O vacancy near the interface of the (001) face of monoclinic HfO2 on amorphous SiO2, d = 1.5 Å from interface 1 into m-HfO2 / DFT-HSE06 (remark: one site in one model; a metastable level; the defect moves or rebonds away from this site; its rebonding leaves an atom further out short of a bond; this method missed its lab check) / E(+1/0) − Ev, m-HfO2 3.76 eV / E(0/-1) − Ev, m-HfO2 5.67 eV